With MACE-MPA-0 (machine-learned potential), we obtain for Sn2CdPb3Te6 (Amm2, orthorhombic) (under biaxial strain of -3% in the (100) plane, other dimensions fixed) a ΔE vs. the undeformed cell of 20.86 meV/atom and an average in-plane normal stress (+ tensile, − compressive) of -3.672 GPa.
With MACE-MPA-0 (machine-learned potential), we obtain for CoLi2Cl4 (Cmmm, orthorhombic) (under biaxial strain of -4.5% in the (001) plane, other dimensions fixed) a ΔE vs. the undeformed cell of 17.75 meV/atom and an average in-plane normal stress (+ tensile, − compressive) of -3.441 GPa.
With GGA-PBE, we obtain for ordered Sn0.25Si0.75O2 (Fmm2, orthorhombic) a formation energy of -2.30 eV/atom.
Calculations on rock salt hafnium carbide (uniaxially strained by -1% along [001]) with PET-MAD-S 1.6 (machine-learned potential) (remark: without LO-TO splitting) yield a top zone-centre optical mode of 443 cm-1.
Calculations on ordered Si0.5Ge0.5 (Cm, monoclinic) with Tersoff (force field) yield an average volume per atom of 21.3 Å^3/atom.
Calculations on MoWCSi (Pmm2, orthorhombic) ((100)-plane biaxial strain: +1%) with GGA-PBE yield a DOS near E_F (about ±0.2 eV) of 0.499 states/eV per atom, an average Fermi velocity of 3.632 10⁵ m/s, a ΔE vs. the undeformed cell of 1.842 meV/atom and an average in-plane normal stress (+ tensile, − compressive) of 2.761 GPa.
Calculations on InAlPSb (R3m) with PET-OMat-S (machine-learned potential) yield an average volume per atom of 22.7 Å^3/atom.
Calculations on Zn5Pt5Li2 (Cmm2, orthorhombic) (under biaxial strain of -1.5% in the (001) plane, other dimensions fixed) with PET-MAD-S 1.6 (machine-learned potential) yield a ΔE vs. the undeformed cell of 6.051 meV/atom and an average in-plane normal stress (+ tensile, − compressive) of -4.001 GPa.
Calculations on NbHf3C4 (Pm-3m, cubic) with GGA-PBEsol yield a bulk modulus of 273 GPa.
With RPBE, we obtain for ordered Mg0.5Zn0.5Br2 (Cmmm, orthorhombic) a computed minimum vertical band gap of 2.356 eV.
Calculations on ZrHfSi2O8 (I-4, tetragonal) with HSE06@PBE yield a computed E_gap of 6.40 eV.
Calculations on a two-dimensional structure of Sn2TiS3Se3 (uniaxially strained by -0.5% along a shortest lattice vector) with SCAN (remark: doubtful) yield an electron affinity χ of 6.05 eV.